According to r²SCAN, SnPbSe2 (P4/mmm, tetragonal) (remark: doubtful: the cell and its end members may not have kept one structure) has an energy of mixing from PbSe and SnSe in the Fm-3m structure of 7.823 meV/atom.